crystal & symmetry & method & remark & ΔH_mix relative to MgB₂ (P6/mmm) and ScB₂ (P6/mmm) [meV/atom] \\
\hline
hexagonal B8 Mg3 Sc1 & P6/mmm & DFT (LDA) & doubtful: it includes the strain energy of another functional's geometry & -12.99 \\